Calculations on 4H-silver (input structure in space group P63/mmc) with DFT (LDA) (remark: doubtful: it includes the strain energy of another functional's geometry) yield an E − E_fcc of 3.26 meV atom⁻¹.